Computed values

ferroelectric orthorhombic HfO2, Vac_O-Sc_Hf
functional: HSE
remark: the host may rearrange around Sc_Hf(+1)
pair binding energy (energy cost of separating the pair) for Fermi level at the host's own trapped hole's level: 0.29 eV